DFT results

formula & symmetry & case & theory & remark & result \\
\hline
Al(C2H5)Cl adsorbed on Al-terminated Ni2Al3(10-11) & - & - & RPBE//rev-vdW-DF2 & the same calculation in rev-vdW-DF2 missed its lab check & formation energy (against Al(s), CH4(g), HCl(g) and H2(g)) -0.19 eV \\
SiH$_{3}$SiHSiH$_{3}$ adsorbate on Si-terminated NbSi$_{2}$(10$\bar{1}$2) bearing 5.2 I atoms nm⁻² & - & 1.53 nm² cell & r²SCAN+rVV10//rev-vdW-DF2 & the same calculation in rev-vdW-DF2 missed its lab check on clean surfaces; the surface itself rearranges; the layer rearranges into a higher form than its reference, and a lower one may exist & formation energy (against SiH4(g) and H2(g)) -0.57 eV \\
SiH$_{3}$ adsorbate on Si-terminated Mo$_{3}$Si(110) bearing 17.7 F atoms nm⁻² & - & 1.35 nm² cell & RPBE//rev-vdW-DF2 & the same calculation in rev-vdW-DF2 missed its lab check on clean surfaces; the surface itself rearranges; the layer rearranges into a higher form than its reference, and a lower one may exist & formation energy (against SiH4(g) and H2(g)) 2.03 eV; change in adsorption energy from the clean surface (positive if weaker) 2.71 eV \\
Mo(CH3C(O)CHC(CH2)O)(acac) adsorbed on Mo(111) & - & acac: acetylacetonate & optB88-vdW//rev-vdW-DF2 & the same calculation in rev-vdW-DF2 missed its lab check & formation energy (against Mo(s), CH4(g), H2O(g) and H2(g)) 5.08 eV \\
oxygen interstitial close to the amorphous HfO$_{2}$/amorphous In$_{3}$GaZn$_{2}$O$_{8}$ interface & - & 0.5 Å into the amorphous In3GaZn2O8 from interface 2, bonded to 1 Hf + 1 O + 2 Zn at charge 0, bonded to 2 Hf + 1 Zn at charge -2, Fermi level at the VBM of amorphous In3GaZn2O8, against O2 molecules & hybrid DFT (HSE06) & one site in one model; includes a wider rearrangement of the stack; the defect moves or rebonds away from this site; not checked against measurements & formation energy (charge -1) 3.10 eV; formation energy (charge -2) 4.15 eV \\
In vacancy near the interface of Al$_{2}$O$_{3}$ on cation-terminated In$_{0.5}$Ga$_{0.5}$As(001) & - & 0.3 Å into the In0.5Ga0.5As from interface 2, the lower cation-terminated (001) face of In0.5Ga0.5As against Al2O3, at a site bonded to 2 As + 3 O, Fermi level at the VBM of In0.5Ga0.5As, against tetragonal In & hybrid DFT (HSE06) & one site in one model; includes a wider rearrangement of the stack; not converged with the cell's size; a hybrid's energy for a metal is a doubtful reference; not checked against measurements & formation energy (charge 0) 2.94 eV; formation energy (charge -1) 2.80 eV \\
Cu(cyclo[CH2CH2CHCHCH2CHCHCH])(hfac) adsorbed on Al/Cu-terminated θ-CuAl2(101) & - & hfac: hexafluoroacetylacetonate & optB88-vdW//rev-vdW-DF2 & the same calculation in rev-vdW-DF2 missed its lab check; a bond is so stretched that an adsorbate may be little more than its pieces & formation energy (against Cu(s), CH4(g), H2O(g), HF(g) and H2(g)) 15.23 eV \\
Cu(CF2C(O)CHC(CF3)O) adsorbed on Al/Cu-terminated η2-CuAl(001) (axes b < c < a) & - & - & RPBE//rev-vdW-DF2 & the same calculation in rev-vdW-DF2 missed its lab check & formation energy (against Cu(s), H2O(g), CH4(g), HF(g) and H2(g)) 10.23 eV \\
an O vacancy near the interface of HfO2 on GaAs(110) & - & 4.2 Å into the amorphous HfO2 from interface 1, the upper (110) face of GaAs against HfO2, at a site bonded to 4 Hf, Fermi level at the VBM of GaAs, against O2 molecules & DFT (r2SCAN) & one site in one model; the defect moves or rebonds away from this site; a lower structure may be missing; not checked against measurements & formation energy (charge +2) 4.16 eV \\
oxygen vacancy near the interface between Al$_{2}$O$_{3}$ and In-terminated InAs(001) & - & 1.1 Å into the amorphous Al2O3 from interface 2, the lower cation-terminated (001) face of InAs against Al2O3, at a site bonded to 2 Al + 1 In, Fermi level at the VBM of InAs, against O2 molecules & HISS & one site in one model; not converged with the cell's size; a lower structure may be missing; not checked against measurements & formation energy (charge +2) 3.14 eV \\
Ge on Si's site near the interface of SiO2 on Si0.75Ge0.25(001) strained to Si & - & 2.2 Å into the amorphous SiO2 from interface 1, at a site bonded to 4 O, Fermi level at the VBM of Si0.75Ge0.25, against Ge and Si & DFT (r2SCAN) & one site in one model; not checked against measurements & formation energy (charge 0) 3.74 eV \\
CH$_{3}$O on CO-precovered Ru(0001) (5.9 CO/nm²) & - & 1.02 nm² cell & rev-vdW-DF2 & this method missed its lab check on clean surfaces & formation energy (against CH4(g), H2O(g) and H2(g)) 0.20 eV; change in adsorption energy from the clean surface (positive if weaker) -0.14 eV \\
NH$_{2}$NH on acac-precovered Ir(211) (1.6 acac/nm²) & - & 1.82 nm² cell, acac: acetylacetonate & optB88-vdW//rev-vdW-DF2 & the same calculation in rev-vdW-DF2 missed its lab check on clean surfaces; the layer rearranges into a higher form than its reference, and a lower one may exist; the layer has a lower arrangement that the search missed; the search may have missed a lower arrangement of the layer & formation energy (against NH3(g) and H2(g)) 0.17 eV \\
adsorbed CH$_{2}$N on the Al-terminated ZrAl$_{3}$(110) slab in the D0₂₃ structure & - & - & r²SCAN+rVV10//rev-vdW-DF2 & the same calculation in rev-vdW-DF2 missed its lab check & formation energy (against CH4(g), NH3(g) and H2(g)) 0.62 eV \\
Si/Ti-terminated Ti$_{5}$Si$_{3}$(0001) with adsorbed SiClF$_{2}$ & - & - & rev-vdW-DF2 & this method missed its lab check; the program warned about an electronic state & formation energy (against HF(g), SiH4(g), HCl(g) and H2(g)) -5.32 eV \\
H_i close to the Ge(001)–HfO$_{2}$ boundary & - & 0.1 Å into the Ge from interface 2, the lower (001) face of Ge against HfO2, bonded to 1 O at charge +1, bonded to 1 O at charge -1, Fermi level at the VBM of Ge, against H2 molecules & DFT (r2SCAN) & one site in one model; includes a wider rearrangement of the stack; the H stays a proton, with its electrons on the stack's own atoms; not checked against measurements & formation energy (charge 0) 0.11 eV; formation energy (charge -1) 0.30 eV \\
Me-amd adsorbed on Co/Si-terminated CoSi2(110) & - & Me-amd: N,N'-dimethylacetamidinate & RPBE//rev-vdW-DF2 & the same calculation in rev-vdW-DF2 missed its lab check & formation energy (against CH4(g), NH3(g) and H2(g)) 4.65 eV \\
Si replacing Ga near the interface of an amorphous SiO$_{2}$ layer on amorphous InGaZnO$_{4}$ & - & 1.8 Å into the amorphous InGaZnO4 from interface 2, at a site bonded to 5 O, Fermi level at the VBM of amorphous InGaZnO4, against Si and α-Ga & hybrid DFT (HSE06) & one site in one model; not converged with the cell's size; a hybrid's energy for a metal is a doubtful reference; not checked against measurements & formation energy (charge +1) -4.04 eV \\
O vacancy near the interface in HfO$_{2}$/SiO$_{2}$/Si(110) & - & 1.2 Å into the amorphous SiO2 from interface 1, the upper (110) face of Si against SiO2, at a site bonded to 2 Si, Fermi level at the VBM of Si, against O2 molecules & HISS & one site in one model; not checked against measurements & formation energy (charge +2) 6.02 eV; formation energy (charge -1) 7.38 eV \\
Si vacancy near the interface of a SiO$_{2}$ layer on 4H-SiC(1$\bar{1}$00) & - & 3.8 Å into the 4H-SiC from interface 2, at a site bonded to 4 C, Fermi level at the VBM of 4H-SiC, against Si & hybrid DFT (HSE06) & one site in one model; not checked against measurements & formation energy (charge -1) 9.55 eV; formation energy (charge -2) 11.97 eV; formation energy (charge -3) 14.84 eV; formation energy (charge -4) 18.17 eV \\
Al vacancy near the interface of SiO$_{2}$ on the polar faces of Al$_{0.25}$Ga$_{0.75}$N & - & 0.6 Å into the Al0.25Ga0.75N from interface 1, the metal face, (0001), of Al0.25Ga0.75N against SiO2, at a site bonded to 3 N + 1 O, Fermi level at the VBM of Al0.25Ga0.75N, against fcc Al & HISS & one site in one model; a hybrid's energy for a metal is a doubtful reference; not checked against measurements & formation energy (charge -1) 9.67 eV; formation energy (charge -2) 12.23 eV; formation energy (charge -3) 15.62 eV \\
Al$_{3}$Nb & I4/mmm, no. 139 & V$_\text{Al}^{0}$, rich limits set by the pure elements or spontaneous vacancies, ignoring other compounds & optB86b-vdW on r²SCAN geometries & not checked against measurements & formation energy (Nb-rich) 1.62 eV; formation energy (Al-rich) 2.18 eV \\
Ga vacancy near the Al$_{2}$O$_{3}$/Ga-terminated GaAs(001) interface & - & 6.1 Å into the GaAs from interface 1, the upper cation-terminated (001) face of GaAs against Al2O3, at a site bonded to 4 As, Fermi level at the VBM of GaAs, against α-Ga & hybrid DFT (HSE06) & one site in one model; not converged with the cell's size; a hybrid's energy for a metal is a doubtful reference; not checked against measurements & formation energy (charge -2) 4.58 eV; formation energy (charge -3) 5.27 eV \\
SiH$_{3}$SiH$_{2}$SiH$_{2}$ adsorbed on Si-terminated IrSi(011) (axes b < a < c) carrying 8.9 preadsorbed Cl per nm² & - & 1.57 nm² cell & r²SCAN+rVV10//rev-vdW-DF2 & the same calculation in rev-vdW-DF2 missed its lab check on clean surfaces & formation energy (against SiH4(g) and H2(g)) -1.14 eV \\
Al(EtCp)(CH3) adsorbed on Al/Ru-terminated RuAl(110) & - & - & r²SCAN+rVV10//rev-vdW-DF2 & the same calculation in rev-vdW-DF2 missed its lab check; an adsorbate's ring lies on the surface, and has nearly left its metal; some starts fell apart, so it may be short-lived; the slab's lower magnetic state isn't used & formation energy (against Al(s), CH4(g) and H2(g)) 5.39 eV \\
oxygen interstitial close to the amorphous Al$_{2}$O$_{3}$/amorphous InGa$_{3}$Zn$_{2}$O$_{8}$ interface & - & 2.4 Å into the amorphous Al2O3 from interface 1, bonded to 3 Al + 1 O at charge 0, bonded to 4 Al at charge -2, Fermi level at the VBM of amorphous InGa3Zn2O8, against O2 molecules & HISS & one site in one model; not checked against measurements & formation energy (charge 0) 0.62 eV; formation energy (charge -1) 3.91 eV; formation energy (charge -2) 6.53 eV \\
In vacancy near the heterointerface of In$_{0.5}$Ga$_{0.5}$As grown pseudomorphically on InP(001) & - & 0.8 Å into the InP from interface 1, at a site bonded to 2 As + 2 P, Fermi level at the VBM of In0.5Ga0.5As, against tetragonal In & DFT (r2SCAN) & one site in one model; not checked against measurements & formation energy (charge -2) 3.92 eV; formation energy (charge -3) 4.36 eV \\
NH* on Al/Co-terminated CoAl(110) precovered with 6.6 AlCl/nm² & - & 0.91 nm² cell & optB88-vdW//rev-vdW-DF2 & the same calculation in rev-vdW-DF2 missed its lab check on clean surfaces & formation energy (against NH3(g) and H2(g)) -0.24 eV; change in adsorption energy from the clean surface (positive if weaker) 0.31 eV \\
CH$_{2}$CHCH* on Al/Rh-terminated RhAl(110) precovered with 5.9 AlCl/nm² & - & 1.01 nm² cell & optB88-vdW//rev-vdW-DF2 & the same calculation in rev-vdW-DF2 missed its lab check on clean surfaces; an adsorbed state may be short-lived & formation energy (against CH4(g) and H2(g)) 4.38 eV; change in adsorption energy from the clean surface (positive if weaker) 1.11 eV \\
interstitial O near the interface of monoclinic HfO2(001) on amorphous SiO2 & - & 5.5 Å into the amorphous SiO2 from interface 1, bonded to 1 O at charge +2, bonded to 2 Si at charge -2, Fermi level at the VBM of monoclinic HfO2, against O2 molecules & HISS & one site in one model; the defect moves or rebonds away from this site; not checked against measurements & formation energy (charge 0) 1.13 eV \\
SiH$_{3}$ on acac-precovered Rh(211) (1.7 acac/nm²) & - & 1.78 nm² cell, acac: acetylacetonate & RPBE//rev-vdW-DF2 & the same calculation in rev-vdW-DF2 missed its lab check on clean surfaces; an adsorbed state may be short-lived & formation energy (against SiH4(g) and H2(g)) -1.15 eV \\
adsorbed CH$_{2}$CN on NiSi(111) (mixed Ni/Si termination, Ni precoverage 2.6 nm⁻²) & - & 1.16 nm² cell & RPBE//rev-vdW-DF2 & the same calculation in rev-vdW-DF2 missed its lab check on clean surfaces & formation energy (against CH4(g), NH3(g) and H2(g)) 3.53 eV; change in adsorption energy from the clean surface (positive if weaker) 0.41 eV \\